Task: estimate the RPBE//rev-vdW-DF2 result for breakdown of HCOOH* into HCO* and OH* on an Ir(211) surface carrying a preadsorbed F layer of 12.8 atoms per nm² (lateral cell area: 1.09 nm²) (remark: not checked against measurements; the layer rearranges into a higher form than its reference, and a lower one may exist).
Answer: reaction energy relative to isolated adsorbed species, without coadsorbate interactions 1.82 eV